Computed values

## MoSeTe, sheet
HSE results
remark: doubtful
E_vac − E_VBM: 5.91 eV

## GeTaVS6, sheet, on the lattice of SnTaVS6
GGA-PBEsol results
E_vac − E_VBM: 5.72 eV

## MoS2, atomically thin sheet, cell parameters taken from MoSe2
r²SCAN results
E_vac − E_VBM: 5.82 eV

## MoWS2Te2, atomically thin sheet, in-plane strain: +1%, biaxial
GGA-PBEsol results
E_vac − E_VBM: 5.14 eV

## ordered Hf0.5Ti0.5Se2, atomically thin sheet
r²SCAN results
E_vac − E_VBM: 5.38 eV

## MgH2O2, atomically thin sheet
DFT-LDA results
E_vac − E_VBM: 4.59 eV

## Pt2SSe3, sheet, +4.8% biaxial strain in its plane
r²SCAN results
remark: doubtful
E_vac − E_VBM: 6.16 eV

## SnHfSe2S2, atomically thin sheet, uniaxial strain εyy = +0.8%, y in-plane and ⊥ shortest lattice vector
HSE results
remark: doubtful
E_vac − E_VBM: 6.49 eV